Compound, Symmetry, Theory, Result
Y3PdAg2In3, P-62m, BEEF-vdW, theoretical band gap 0.0 eV
Ba(OH)I, Pnma, an optimally tuned hybrid with spin-orbit coupling, theoretical band gap 6.5 eV
HfCuGe₂, P4/nmm, r2SCAN meta-GGA, net magnetic moment 0.0 μB/atom
SrInGeH, P3m1, r2SCAN+rVV10, formation energy -0.5 eV/atom